{"compound": "orthorhombic Ba2CuO3", "space_group": "Immm, No. 71", "system": "(001) facet", "method": "r2SCAN", "E_vac − E_VBM [eV]": 2.00}
{"compound": "rhombohedral CdZrF6", "space_group": "R-3, No. 148", "system": "(01-12) facet", "method": "r²SCAN+rVV10", "E_vac − E_VBM [eV]": 10.10}
{"compound": "rhombohedral MgZrN2", "space_group": "R-3m, No. 166", "system": "(10-14) facet", "method": "r2SCAN", "E_vac − E_VBM [eV]": 4.19}
{"compound": "monoclinic HfGe2O6", "space_group": "C2/c, No. 15", "system": "(11-1) facet", "method": "r2SCAN", "E_vac − E_VBM [eV]": 7.96}
{"compound": "orthorhombic LiBiSiO4", "space_group": "Pna21, No. 33", "system": "(010) facet", "method": "r2SCAN", "E_vac − E_VBM [eV]": 6.65}
{"compound": "beta-CrPO4", "system": "(112) facet", "method": "r²SCAN+U+rVV10", "E_vac − E_VBM [eV]": 7.33}
{"compound": "PbSb2O6-type CaSb2O6", "space_group": "P-31m", "system": "(0001) surface", "method": "r²SCAN+rVV10", "E_vac − E_VBM [eV]": 5.68}
{"compound": "Ca4CeN4", "space_group": "C2/m", "system": "(001) surface", "method": "r2SCAN", "E_vac − E_VBM [eV]": 2.14}
{"compound": "Cd3Al2Ge3O12", "space_group": "Ia-3d", "system": "(110) surface", "method": "r²SCAN+rVV10", "E_vac − E_VBM [eV]": 6.71}
{"compound": "orthorhombic K2PbIn2O6", "space_group": "Cmcm, No. 63", "system": "(001) facet", "method": "r2SCAN", "E_vac − E_VBM [eV]": 2.64}
{"compound": "Ba3SeO6", "space_group": "R-3", "system": "(11-20) surface", "method": "r2SCAN", "E_vac − E_VBM [eV]": 5.27}
{"compound": "CuPt-ordered Ga0.5Al0.5As", "system": "(11-20) facet", "method": "r2SCAN", "E_vac − E_VBM [eV]": 5.38}
{"compound": "orthorhombic NiSO4", "space_group": "Cmcm, No. 63", "system": "(112) facet", "method": "r²SCAN+U+rVV10", "E_vac − E_VBM [eV]": 7.87}
{"compound": "Cs3SnTe3", "space_group": "C2/c", "system": "(111) surface", "method": "r²SCAN+rVV10", "E_vac − E_VBM [eV]": 3.84}
{"compound": "tetragonal ZrOTe", "space_group": "P4/nmm, No. 129", "system": "(001) facet", "method": "r²SCAN+rVV10", "E_vac − E_VBM [eV]": 5.48}
{"compound": "corundum-type Tl2O3", "system": "(10-14) facet", "method": "r2SCAN", "E_vac − E_VBM [eV]": 6.82}
{"compound": "rhombohedral NaTmTe2", "space_group": "R-3m, No. 166", "system": "(10-14) facet", "method": "r²SCAN+rVV10", "remark": "4f levels left out", "E_vac − E_VBM [eV]": 5.05}
{"compound": "cubic Cu3WO6", "space_group": "Pa-3, No. 205", "system": "(100) facet", "method": "r2SCAN", "E_vac − E_VBM [eV]": 6.93}
{"compound": "Ga3SiCN3", "space_group": "Pm", "system": "(010) surface", "method": "r²SCAN+rVV10", "E_vac − E_VBM [eV]": 4.87}
{"compound": "tetragonal Li4OBr2", "space_group": "I4/mmm, No. 139", "system": "(001) facet", "method": "r²SCAN+D4", "E_vac − E_VBM [eV]": 6.24}
{"compound": "orthorhombic SrB4O7", "space_group": "Pmn21, No. 31", "system": "(010) facet", "method": "r2SCAN", "E_vac − E_VBM [eV]": 6.32}
{"compound": "trigonal Ti2WO6", "space_group": "P-31m, No. 162", "system": "(11-1) facet", "method": "r²SCAN+U+rVV10", "E_vac − E_VBM [eV]": 5.27}
{"compound": "La5Mo2O12", "space_group": "C2/m", "system": "(11-2) surface", "method": "r2SCAN", "E_vac − E_VBM [eV]": 3.58}
{"compound": "monoclinic ZrGe2O6", "space_group": "C2/c, No. 15", "system": "(100) facet", "method": "r2SCAN", "E_vac − E_VBM [eV]": 8.40}